Computed values

* a free-standing (110) film of 6 cation layers cut from tetragonal (P42/nmc) Hf0.5Zr0.5O2, indexed on a 3.6 × 3.6 × 5.2 Å cell, Hf and Zr in alternate planes, with 1 HF taken up on each face per 26 Å² cell: r2SCAN on r2SCAN+rVV10 geometries (remark: not checked against measurements; the bare film is only metastable; it may have no barrier to the lower form; only metastable) energy change from the bare film (per HF taken up, negative if favorable) -2.396 eV
* freestanding ZrO₂ membrane with (011) faces and 8 cation layers, derived from the polar oIII polymorph (Pca2_1), polar axis c, 1 O²⁻ added on the positive face and 1 O²⁻ removed from the negative face per 38 Å² cell: PBEsol on r2SCAN+rVV10 geometries (remark: not checked against measurements; includes the effect of the field from its faces' net charge; the bare film is only metastable; it may have no barrier to the lower form; only metastable) energy change from the bare film (per pair of charges put on the faces, negative if favorable) 0.084 eV